We ran ωB97M-V//ωB97X-D3(BJ) on the gas-phase dissociation MgCpCl⁺ → MgCp + Cl⁺ (remark: not checked against measurements) and found that its dissociation energy at 0 K is 9.16 eV.
We ran ωB97M-V//ωB97X-D3(BJ) on the gas-phase dissociation Sn(OEt)4⁻ → Sn(OEt)3⁻ + OEt (remark: not checked against measurements; a structure keeps a stray imaginary mode) and found that its dissociation energy at 0 K is 1.13 eV.
We ran ωB97M-V//ωB97X-D3(BJ) on the gas-phase dissociation SiF3(hmds)⁺ → SiF3 + hmds⁺ (rearranged) (hmds: bis(trimethylsilyl)amido) (remark: not checked against measurements) and found that its dissociation energy at 0 K is 2.00 eV.
We ran ωB97M-V//ωB97X-D3(BJ) on the gas-phase dissociation Ti(NCO)(NMe2)3⁺ → Ti(NMe2)3⁺ + NCO (remark: not checked against measurements) and found that its dissociation energy at 0 K is 3.19 eV.
We ran ωB97M-V//ωB97X-D3(BJ) on the gas-phase dissociation WCl4(OiPr)2⁻ → WCl4(OiPr) + OiPr⁻ (remark: not checked against measurements; far from the other functionals) and found that its dissociation energy at 0 K is 4.70 eV.
We ran ωB97M-V//ωB97X-D3(BJ) on the cation fragmentation BCl2(NiPr2)⁺ → BCl2 + rearranged NiPr2⁺ in vacuo (remark: not checked against measurements) and found that its dissociation energy at 0 K is 1.34 eV.
When the gas-phase dissociation ScCl2(NHtBu)⁻ → ScCl(NHtBu) + Cl⁻ is calculated with ωB97M-V//ωB97X-D3(BJ) (remark: not checked against measurements), the dissociation energy at 0 K is 2.92 eV.
When the gas-phase dissociation BMe2(dmae)⁺ (in loosely held pieces) → BMe(dmae) + CH3⁺ (dmae: 2-dimethylaminoethoxo) is calculated with ωB97M-V//ωB97X-D3(BJ) (remark: not checked against measurements), the dissociation energy at 0 K is 6.28 eV.
When the gas-phase dissociation YCl2(OtBu)⁻ → YCl(OtBu) + Cl⁻ is calculated with ωB97M-V//ωB97X-D3(BJ) (remark: not checked against measurements), the dissociation energy at 0 K is 2.78 eV.
We ran ωB97M-V//ωB97X-D3(BJ) on the gas-phase dissociation BH2(SMe)⁺ → BH2 + SMe⁺ (rearranged) (remark: not checked against measurements) and found that its dissociation energy at 0 K is 2.99 eV.
When the gas-phase dissociation Se(NH2)(NHtBu)⁺ → Se(NHtBu) + NH2⁺ is calculated with ωB97M-V//ωB97X-D3(BJ) (remark: not checked against measurements; the ion is at best metastable), the dissociation energy at 0 K is 5.91 eV.